Simulation summary

PBEsol, with HSE06's band energies predicts that chalcopyrite-type LiPN$_{2}$ has a percentage of hole resistivity due to acoustic phonon scattering (rounded to the nearest 5%) of 20 %, a momentum scattering time of holes of 37 fs, a μ$_{h}$ along c (tetragonal, trigonal or hexagonal) of 57 cm²/(V s), a μ$_{p}$ along the axis of maximum hole mobility, from full matrix elements of 57 cm²/(V s), a p-type Seebeck coefficient magnitude predicted by that model for 10¹⁸ carriers/cm³ of 590 uV/K and a HSE06 valence-band density-of-states mass of 3.24 m0.

r2SCAN gives the (11$\bar{2}$8) facet of hexagonal yttrium zinc germanide YZnGe [P6$_{3}$/mmc, No. 194] a WF of 3.87 eV.